Formula; Space group; System; Method; Remark; Result; measured
Mo2S3Se; -; atomically thin sheet, in-plane ε_xx = ε_yy = +2%; PBEsol; -; electron effective mass m* 0.42 m₀; -
TaMoS4; P-6m2; -; r2SCAN+D3(BJ)-ATM; without LO-TO splitting; highest optical phonon frequency at Γ 454 cm-1; -
Rh; -; -; optB88-vdW; -; "single-crystal elastic constant C44 179.9 GPa; isotropic Poisson ratio (VRH) 0.260; v_L (polycrystal) 6.138 km s⁻¹; polycrystalline transverse sound velocity 3.496 km s⁻¹; elastic-constant Debye temperature T_D 479.6 K"; C44 = 184 GPa (fcc, 300 K), Poisson's ratio = 0.26 (fcc, 298 K, annealed), longitudinal speed of sound = 6190 m/s (fcc, 293 K), transverse speed of sound = 3470 m/s, Debye temperature = 480 K (low-temperature value)
InAlPAs; R3m; -; LDA; -; cell volume per atom 23.6 Å³/atom; -